Calculated properties

the first transition state in the aqueous cleavage of the Si-O bond of Si(OSi(OH)3)F2-OSi(OH)3 (a cluster model of SiO2) by HF2⁻, 3 further explicit waters, etchant at 1 mol/L, associative path; at this point: Si-F forms by B3LYP-D4/C-PCM -> Si(central)–O(leaving) bond length 1.610 Å, magnitude of the imaginary wavenumber 211 cm⁻¹, Si-F distance (forming bond) 2.298 Å, entering group–reaction centre–leaving group angle 83 deg
second transition state in the aqueous cleavage of the Si-O bond of Si(OSiH3)(CH3)2-OSiH3 (a cluster model of a low-k organosilicate) by H3PO4 with H3O⁺, 3 further explicit waters, etchant at 1 mol/L, its parts already together, associative path; at this point: Si-O breaks and H transfer by B3LYP-D4/C-PCM -> Si(central)–O(leaving) bond length 2.230 Å, magnitude of the imaginary wavenumber 43 cm⁻¹